Computed values

With r2SCAN+rVV10, we obtain for a shorted thin-film capacitor of wurtzite-structured Al0.67Sc0.33N(0001) with Ti-terminated TiN(111) as top and bottom electrodes (8 cation planes thick, ordered alloy with zigzag chains of the rarer cation, rock-salt TiN strained to fit the film, abrupt single-domain model, with Ru in place of the metal of the electrode's first plane at its top interface, polarized away from the top interface, at the interface that the polarization points toward) (remark: not checked against measurements; the electrode is strained by up to 5.6%; an electrode reconstructed) a distance along the interface normal from the film's last cations to the 1st electrode layer of 2.57 Å, a corrugation of the electrode plane nearest the film of 0.27 Å, a Q_Bader/A of the electrode's nearer half of 0.25 e/nm², an average net Bader charge of the outermost N in the film of -2.23 e and a z(outermost N) − z(outermost cations) in the film (z pointing outward) of -0.47 Å. With r2SCAN+rVV10, we obtain for a short-circuited Rh(111)/Hf0.5Zr0.5O2(111)/Rh(111) capacitor with the film in the ferroelectric Pca2_1 phase (6 cation planes thick, ordered alloy, fcc Rh strained to fit the film, abrupt single-domain model, polarization counted from cubic fluorite, with 1/2 O removed and 1/2 N added for each outermost cation at its top interface, polarized toward the top interface, at the interface that the polarization points away from) (remark: not checked against measurements) a distance along the interface normal from the film's last cations to the 1st electrode layer of 2.86 Å, a corrugation of the electrode plane nearest the film of 0.13 Å, a Q_Bader/A of the electrode's nearer half of 0.86 e/nm², an average net Bader charge of the outermost O in the film of -1.23 e and a z(outermost O) − z(outermost cations) in the film (z pointing outward) of 0.96 Å. With r2SCAN+rVV10, we obtain for (001)-oriented polar orthorhombic Hf0.5Zr0.5O2 (space group Pca2_1) between short-circuited titanium-terminated TiN(111) electrodes (8 cation planes thick, ordered alloy, rock-salt TiN strained to fit the film, abrupt single-domain model, polarization counted from cubic fluorite, with W in place of the metal of the electrode's first plane at its top interface, polarized toward the top interface, at the interface that the polarization points toward) (remark: not checked against measurements) a distance along the interface normal from the film's last cations to the 1st electrode layer of 2.55 Å, a corrugation of the electrode plane nearest the film of 0.36 Å, a Q_Bader/A of the electrode's nearer half of 0.23 e/nm², an average net Bader charge of the outermost O in the film of -1.26 e and a z(outermost O) − z(outermost cations) in the film (z pointing outward) of 0.48 Å. With r2SCAN+rVV10, we obtain for a short-circuited CoAl/PbZr0.5Ti0.5O3/CoAl (001) heterostructure with Co-terminated CoAl and with PbZr0.5Ti0.5O3 in the tetragonal P4mm phase (16 cation planes thick, ending in (Zr,Ti)O2 below and PbO above, ordered alloy, CsCl-type CoAl strained to fit the film, abrupt single-domain model, polarized toward the top interface, at the interface that the polarization points away from) (remark: not checked against measurements) a distance along the interface normal from the film's last cations to the 1st electrode layer of 2.19 Å, a corrugation of the electrode plane nearest the film of 0.01 Å, a Q_Bader/A of the electrode's nearer half of 2.44 e/nm², an average net Bader charge of the outermost O in the film of -1.21 e and a z(outermost O) − z(outermost cations) in the film (z pointing outward) of 0.34 Å.